α-quartz SiO2, Os_{Si} defect, most stable geometry for each charge state by r²SCAN (remark: the spin is unsure; not checked against measurements) => Ω_rel at q = 0 9.5 Å³, rate of change of formation energy with (001) in-plane biaxial tensile strain at charge 0 -6 meV/%, rate of change of the formation energy with uniaxial-stress tensile strain along [100], q = 0, lowest value over orientations -19 meV/%, strain derivative of the defect formation energy for uniaxial stress along [100] (tensile strain positive), charge state 0, maximum over defect orientations 25 meV/%
monoclinic HfO2, Si_{Hf}–V_{O} pair, most stable geometry for each charge state by DD-r2SCAN (remark: not checked against measurements) => Ω_rel at q = 0 2.8 Å³, rate of change of formation energy with (001) in-plane biaxial tensile strain at charge 0 33 meV/%, ∂E_form/∂ε for [100] uniaxial loading with free lateral relaxation, tensile strain positive, charge 0 8 meV/%